Computed values

| Formula | Case | Theory | Remark | Result |
|---|---|---|---|---|
| the aqueous cleavage of the B-O bond of [B(OH)F2-OSiH3]⁻ (a cluster model of borosilicate glass) by HF2⁻ | 3 further explicit waters, etchant at 1 mol/L, dissociative path | PBE0-D3(BJ)/SMD//B3LYP-D4 | this method missed its lab check; the change with temperature is unreliable; continuum solvation is poor at so high a charge; rough, as its top isn't a saddle | log10 of the Eyring rate per bond in s⁻¹ (80 °C, 1 mol/L of etchant) -1.4 |
| Si-Si bond-breaking attack of NH2O⁻(aq) on the SiH2(SiH3)-SiH3 cluster model of silicon | 3 further explicit waters, etchant at 1 mol/L, associative path | r2SCAN-D4/SMD//B3LYP-D4 | this method missed its lab check; the change with temperature is unreliable | log10 of the Eyring rate per bond in s⁻¹ (80 °C, 1 mol/L of etchant) 1.9 |
| aqueous cleavage of the Si-Si bond of Si(SiH3)(PH2)(OH)-SiH3 (a cluster model of silicon with phosphorus) by water | 3 further explicit waters, in pure water, associative path | DLPNO-CCSD(T)/CBS//B3LYP-D4 plus ωB97M-V/SMD solvation | this method missed its lab check; the change with temperature is unreliable | log10 of the Eyring rate per bond in s⁻¹ (80 °C, in pure water) -6.7; log10 of the Eyring rate per bond in s⁻¹ (160 °C, in pure water) -4.7 |
| Si-O bond cleavage in SiH3-OH by HF2⁻ in aqueous solution | 3 further explicit waters, etchant at 1 mol/L, associative path | LC-ωPBE-D3(BJ)/SMD//B3LYP-D4 | this method missed its lab check; the change with temperature is unreliable | log10 of the Eyring rate per bond in s⁻¹ (80 °C, 1 mol/L of etchant) 2.3 |
| HBr-mediated Ge–O cleavage of Ge(OH)3-OSiH3 in water (cluster model for the oxide of SiGe) | 3 further explicit waters, etchant at 1 mol/L, its parts already together, associative path | ωB97M-V/C-PCM//B3LYP-D4 | this method missed its lab check; the change with temperature is unreliable | log10 of the Eyring rate per bond in s⁻¹ (80 °C, 1 mol/L of preassociated etchant) 5.6 |
| the aqueous cleavage of the Si-N bond of Si(NH2)2(OH)-NHSiH3 (a cluster model of silicon nitride) by HF with H3PO4 | 3 further explicit waters, etchant at 1 mol/L, its parts already together, associative path | PBE0-D3(BJ)/SMD//B3LYP-D4 | this method missed its lab check; the change with temperature is unreliable; the vibrations don't confirm a saddle; probably overstates the barrier, as another protonated group would leave first; ωB97M-V's Si-N barriers are far below those from measured etch rates | log10 of the Eyring rate per bond in s⁻¹ (80 °C, 1 mol/L of preassociated etchant) 3.0; log10 of the Eyring rate per bond in s⁻¹ (160 °C, 1 mol/L of preassociated etchant) 5.0 |
| cleavage of the Ta–O bond by HCl in water for the TaO(OH)2-OTaO(OH)2 cluster model of Ta2O5 | 3 further explicit waters, etchant at 1 mol/L, its parts already together, a path on which the metal first binds the new group | r2SCAN-D4/SMD//B3LYP-D4 | this method missed its lab check; the change with temperature is unreliable; rough, as its top isn't a saddle; the metal has fewer neighbors than in many solids, so may react far more easily than its film; the metal may hold too few waters; ωB97M-V's barriers on metals are below measured ones; forms with a further bridge, which can be much lower, were left out | log10 of the Eyring rate per bond in s⁻¹ (80 °C, 1 mol/L of preassociated etchant) 7.2 |
| the aqueous cleavage of the B-O bond of [B(OH)3-OSiH3]⁻ (a cluster model of borosilicate glass) by OH⁻ | 3 further explicit waters, etchant at 1 mol/L, dissociative path | ωB97M-V/C-PCM//B3LYP-D4 | this method missed its lab check; the change with temperature is unreliable; continuum solvation is poor at so high a charge | log10 of the Eyring rate per bond in s⁻¹ (80 °C, 1 mol/L of etchant) 2.9 |